DFT results

1. a-Hf₀.₈₄Mg₀.₁₆O₀.₇₅₄N₀.₇₂₄: r2SCAN with HSE06's shift (remark: a learned potential made the glass) calculated Tauc band gap 3.28 eV, refractive index at 633 nm 2.436
2. amorphous As47Ge9Te44: r2SCAN with HSE06's shift (remark: a learned potential made the glass) refractive index at 1550 nm 4.105